Simulation summary

hexagonal niobium rhenium nitride (NbRe5N3) (#186) | r2SCAN meta-GGA | formation energy: -0.3 eV/atom
tetragonal intermetallic Pt7Cu2Zn11 (#123) | r2SCAN meta-GGA | bulk modulus: 170 GPa
orthorhombic K2Li2SrNiAs2S2 (#51) | HSE06 hybrid DFT | calculated least direct gap: 1.44 eV | calculated band gap with spin-orbit coupling: 1.44 eV
orthorhombic palladium selenide (Pd2Se) (#62) | r2SCAN meta-GGA | shear modulus: 16 GPa | Young's modulus: 46 GPa
BaCu5Al (P-3) | r2SCAN meta-GGA | formation energy: -0.1 eV/atom
rhombohedral cadmium hafnium nitride (CdHfN2) (#166) | r2SCAN+rVV10 | density: 10.54 g/cm³ | energy above competing phases: 117 meV/atom | cohesive energy: 5.43 eV/atom
monoclinic Ni8Cu3ZnGa2Ge5 (#6) | r2SCAN meta-GGA | formation energy: -0.2 eV/atom
orthorhombic potassium lithium tantalum telluride (KLiTa4Te3) (#63) | r2SCAN meta-GGA | net magnetic moment: 0.0 μB/atom
Fe2Ga (P-3m1) | r2SCAN meta-GGA | bulk modulus: 159 GPa
monoclinic Ag2CdSiTeS3 (#8) | r2SCAN meta-GGA | volume: 24 Å³/atom
monoclinic CaLaScHfO6 (#7) | r2SCAN meta-GGA | formation energy: -3.7 eV/atom
hexagonal intermetallic MgFe (#191) | DFT (PBEsol) | bulk modulus: 67 GPa
cubic cobalt silver antimonide (Co4AgSb12) (#204), (301) surface plane, spin-unpolarized | r2SCAN meta-GGA | surface energy: 0.8 J/m2
hexagonal intermetallic LaFe2Al3 (#191) | r2SCAN meta-GGA | calculated band gap: 0.0 eV
hexagonal iron cobalt arsenide (FeCoAs) (#189), compare: mixture | LDA against the same mixture relaxed again | energy in LDA above the mixture of its competing phases: -48 meV per atom
monoclinic yttrium magnesium nickel oxide (Y2MgNiO6) (#14) | r2SCAN+U | density: 5.56 g/cm³ | energy above competing phases: 13 meV/atom
hexagonal hafnium copper carbide (Hf3CuC2) (#194) | r2SCAN meta-GGA | net magnetic moment: 0.0 μB/atom
cubic zirconium germanide (ZrGe) (#198) | r2SCAN meta-GGA | formation energy: -0.6 eV/atom
cubic intermetallic MnGa4 (321) surface (#229) | r2SCAN meta-GGA | surface energy: 1.1 J/m2
triclinic CuAl5Te4S4 (#1) | HSE06 hybrid DFT | calculated least direct gap: 2.84 eV | calculated band gap with spin-orbit coupling: 2.70 eV
orthorhombic calcium iron chromium oxide (Ca2FeCrO5) (#26) | r2SCAN+U | shear modulus: 69 GPa | Young's modulus: 177 GPa
chalcopyrite BeSiAs2 | r2SCAN meta-GGA | density: 4.10 g/cm³ | energy above competing phases: -118 meV/atom | cohesive energy: 3.85 eV/atom
triclinic yttrium tantalum tungsten oxide (Y5TaWO12) (#2) | r2SCAN meta-GGA | volume: 13 Å³/atom
Li12Mg5Zn4S15 (Imm2) | r2SCAN meta-GGA | net magnetic moment: 0.0 μB/atom
monoclinic Cs2Rb2BaSrTh2O8 (#12), carriers: holes | HSE06 with spin-orbit coupling where it matters, at 300 K | density-of-states mass of the holes in HSE06: 2.21 mₑ
CaPoO3 (Pna21) | HSE06 hybrid DFT | calculated least direct gap: 4.35 eV
tetragonal iridium aluminum silicide (Ir19Al14Si28) (#139), neutral iridium vacancy defect, Ir-rich conditions | r2SCAN meta-GGA | formation energy: -0.4 eV
orthorhombic cesium rubidium platinum telluride (Cs3RbPtTe) (#26) | r2SCAN+rVV10 | formation energy: -0.6 eV/atom
rhombohedral calcium hafnium oxide (Ca2Hf7O16) (#148) | evGW0 | calculated band gap: 6.8 eV
trigonal tin vanadium bromide (SnV2Br6) (#163) | HSE06 hybrid DFT | calculated band gap: 3.1 eV
Ba4ZnO (P4/nmm), (112) surface | r2SCAN meta-GGA | surface energy: 0.3 J/m2
orthorhombic Cs2Rb2CaIn2As4 (#49) | r2SCAN+rVV10 | formation energy: -0.7 eV/atom